First-principles data

We ran rev-vdW-DF2 on Ge$_2$Ga$_2$Te$_5$ (P-3m1, trigonal) ((0001) plane strained biaxially by +1%) and found that its volume is 27.4 Å³/atom.